{"formula": "SrPtAl2", "sg": "R-3m", "xc": "PET-OMat-S (machine-learned potential)", "average volume per atom [Å³ per atom]": 23.3}
{"formula": "CsK2Pd2RbTe4", "sg": "C2", "xc": "HSE06 hybrid DFT", "average volume per atom [Å³ per atom]": 35.5}